DFT results

At the r2SCAN+rVV10 level, the point defect Co_Mo in 2H-MoS2 (remark: this charge state isn't settled) shows a Bader charge of the Co atom (defect charge +1) of 0.70 e and a Bader charge of the Co atom (defect charge -1) of 0.81 e.
At the DFT-r2SCAN level, the point defect Co_Sn in cassiterite (SnO2) shows a Bader charge of the Co atom (defect charge +1) of 1.80 e and a Bader charge of the Co atom (defect charge 0) of 1.73 e.